Calculated properties

4H-SiC, Cl_C–As_Si center, 4H polytype, charge -1, spin 1/2, on the hexagonal site of C and the hexagonal site of Si, about C1 symmetry, nucleus: C with 4 Si at 1.84 to 1.89 Å, 1.84 Å from the atom with the most spin by r2SCAN on HSE06 geometries (remark: in a test radical the isotropic part was over 25% off the all-electron value) → ¹³C Fermi contact term a 31.5 MHz, ¹³C anisotropic hyperfine parameter b (A∥ = a + 2b) 2.50 MHz
C (Fd-3m), Mg on C's site next to O on C's site, charge 0, spin 1, about Cs symmetry, nucleus: C with 3 C at 1.48 to 1.51 Å and 1 Mg at 1.83 Å, 3.23 Å from the atom with the most spin, mean of 2 alike by DD-PBE0 on HSE06 geometries (remark: the ground state is unsure) → ¹³C Fermi contact term a 9.88 MHz, ¹³C anisotropic hyperfine parameter b (A∥ = a + 2b) 7.55 MHz, Voronoi atomic spin population ρ 0.119 electrons